Crystal; Functional; Remark; Result
cubic TiN(100)/perovskite GdGaO₃(100) contact; r2SCAN+rVV10 with HSE06 band edges; "this method failed a lab check: a barrier's change between two metals on one substrate; 4f levels left out"; "Schottky barrier to the conduction band 1.41 eV; Schottky barrier to the valence band 4.41 eV"
V₃Si/InP(110) stack; r2SCAN with HSE06 band edges; "this method failed a lab check: a barrier's change between two contacts on one III–V crystal; this method failed a lab check: a barrier's change between two nitrides or other such compounds on Si or Ge"; "Schottky barrier to the conduction band 0.384 eV; Schottky barrier to the valence band 0.952 eV"
hexagonal TaB₂(10-12)/sodalite-type Ca₄Al₆O₁₃(100) contact; r2SCAN+rVV10 with HSE06 band edges; this method failed a lab check: a barrier's change between two metals on one substrate; "Schottky barrier to the conduction band 2.31 eV; Schottky barrier to the valence band 3.28 eV"
1L SnSe supported on TiS₂; r2SCAN+rVV10 with HSE06 band edges; this method failed a lab check: a barrier's change between two contacts, against spectra; "Schottky barrier to the conduction band 1.54 eV; Schottky barrier to the valence band 0.00356 eV"
β-WP₂(111)/trigonal SrMg₂As₂(0001) contact; r2SCAN+rVV10 with HSE06 band edges; this method failed a lab check: a barrier's change between two metals on one substrate; "Schottky barrier to the conduction band 1.05 eV; Schottky barrier to the valence band 0.812 eV"
trigonal Ta₂C(0001)/rhombohedral InSe(0001) contact; r2SCAN+rVV10 with HSE06 band edges; this method failed a lab check: a barrier's change between two metals on one substrate; "Schottky barrier to the conduction band 0.571 eV; Schottky barrier to the valence band 0.553 eV"
Pm-3n Mo3Ga(100) on R-3c AlF3(01-12); r2SCAN+rVV10 with HSE06 band edges; this method failed a lab check: a barrier's change between two metals on one substrate; "Schottky barrier to the conduction band 1.88 eV; Schottky barrier to the valence band 8.86 eV"
CaCO₃(10−14) with a Tl(0001) overlayer; r2SCAN+rVV10 with HSE06 band edges; -; Schottky barrier to the conduction band 3.14 eV
hexagonal Zr(10-11)/rhombohedral GeTe(11-20) contact; r2SCAN+rVV10 with HSE06 band edges; this method failed a lab check: a barrier's change between two metals on one substrate; Schottky barrier to the conduction band 0.332 eV
trigonal V₆C₅(10-12)/cubic BeS(110) contact; r2SCAN+rVV10 with HSE06 band edges; this method failed a lab check: a barrier's change between two metals on one substrate; "Schottky barrier to the conduction band 1.49 eV; Schottky barrier to the valence band 2.59 eV"
P-62m Pd2Si(11-21) on P3121 GaPO4(10-10); r2SCAN+rVV10 with HSE06 band edges; this method failed a lab check: a barrier's change between two metals on one substrate; "Schottky barrier to the conduction band 0.802 eV; Schottky barrier to the valence band 5.91 eV"
Zr on Ge(110); r2SCAN with HSE06 band edges; -; "Schottky barrier to the conduction band 0.622 eV; Schottky barrier to the valence band 0.0303 eV"